Simulation summary

| Compound | Space group | Functional | Formation energy per atom [eV atom⁻¹] |
|---|---|---|---|
| InGaAlSb3 | Pm | r²SCAN | -0.23 |
| Ca2SeSO6 | Pmn21 | MACE-MPA-0 (machine-learned potential) | -2.15 |
| cubic Rb2AgSbCl6 | - | r²SCAN | -1.46 |
| HfMoFe4 | P63mc | PET-OMat-S (machine-learned potential) | -0.11 |